First-principles data

hexagonal molybdenum phosphide, (11-20) surface plane, 4.8 Å slab
functional: DFT-PBEsol
mean distance to the nearest neighbour: 2.393 Å
distance between the film's outermost nuclei: 3.675 Å
shortest distance between two atoms: 2.333 Å

RuCoNiCu in I-4m2, No. 119
functional: SevenNet-0 (machine-learned potential)
bulk modulus: 202 GPa

Ba2PbAs2O8 in P1
functional: DFT-PBEsol
formation energy: -2.04 eV/atom

PbSnSTe in R3m, neutral Te vacancy, 28-atom cell
functional: DFT (r2SCAN)
mean outward shift of the defect site's first shell of neighbours: -0.173 Å
largest shift of a host atom: 0.726 Å

NiAg2Cu2Al5 in Cm
functional: MACE-MPA-0 (machine-learned potential)
volume: 15.2 Å³/atom

Fe3CoPdNi in Amm2, No. 38
functional: EAM (force field)
volume: 12.1 Å³/atom

WMo3O12 in Cm
functional: DFT (r2SCAN)
calculated smallest direct gap: 2.772 eV

GaAl2B3N6 in Cm, No. 8
functional: PBE+D3(BJ)
lattice constant a: 10.99 Å
lattice constant b: 2.707 Å
lattice constant c: 8.512 Å

Ca3LaSn2 in P-3m1, No. 164
functional: DFT-PBEsol
remark: doubtful: it includes the strain energy of another functional's geometry
energy of mixing from La2Sn and Ca2Sn in the P63/mmc structure: 29.46 meV/atom

beta-Si3N4 in P63/m, O substituting for N (site 2 of 2), 1 in 16
functional: DFT (LDA)
remark: doubtful: it includes the strain energy of another functional's geometry
substitution energy: 1.25 eV

ordered Zr0.5Ti0.5S2 in P-3m1, No. 164, neutral native S interstitial, 24-atom simulation cell
functional: r2SCAN+D3(BJ)-ATM
remark: doubtful
net spin moment of the cell: 0.248 μB
largest spin moment on one atom: 0.042 μB

4H-SiC in P63mc, B substituting for Si (site 2 of 2), 1 in 16
functional: rev-vdW-DF2
calculated widest gap near the Fermi level: 2.085 eV
calculated gap between filled and empty levels: 0.000 eV
expt.: undoped SiC (4H, P63mc): band gap = 3.3 eV (approximate)

ScSb3Se2Te4, neutral vacant Sb site (site 3 of 3) in a sheet, 20-atom simulation cell
functional: DFT-PBE
remark: doubtful: the cell, or its vacuum, may be too small for this result
net spin moment of the cell: 1 μB
largest spin moment on one atom: 0.255 μB

Cu6Ir3Pt in P-6m2, Pb substituting for Pt, 25% Pb
functional: DFT-PBEsol
density of states within about 0.4 eV of the Fermi level: 0.772 states/eV per atom

Fe4Co in C2/c, No. 15, (001) surface plane, 8.8 Å slab
functional: DFT-PBEsol
remark: doubtful
mean distance to the nearest neighbour: 2.300 Å
distance between the film's outermost nuclei: 8.019 Å
shortest distance between two atoms: 2.230 Å

rutile vanadium dioxide, (100) surface plane, 6.8 Å slab
functional: CHGNet 0.3.0 (machine-learned potential)
surface energy: 0.51 J/m2

Ga2Al5As5Sb2 in R3m, No. 160, neutral Sb-on-As antisite defect (site 5 of 5), 42-atom simulation cell
functional: HSE06@PBE
calculated widest gap near the Fermi level: 0.887 eV
calculated gap between filled and empty levels: 0.887 eV

ordered Si0.375Ge0.625 in Cm, No. 8
functional: hybrid DFT (HSE06)
calculated band gap: 0.76 eV

WMoS2Se2 in Cm, No. 8, sheet, 1L
functional: DFT (LDA)
ionization potential: 5.72 eV

SnPb2SeTe2 in P-3m1, (11-20) surface, 8.9 Å film
functional: HSE06@PBE
ionization potential: 4.81 eV

rammelsbergite (nickel diarsenide) in Pnnm, No. 58, (100) surface plane, 9.3 Å slab
functional: DFT (LDA)
surface energy: 1.61 J/m2

Ti2SiGe in C2/m
functional: PET-OMat-S (machine-learned potential)
volume: 15.5 Å³/atom

Mg2Zn4S3Te3 in Cm, (010) surface, 6.2 Å film
functional: DFT-PBEsol
surface energy: 0.26 J/m2

Li7AgAuN3 in R3m, No. 160
functional: GW (G0W0 from PBE)
calculated band gap: 0.68 eV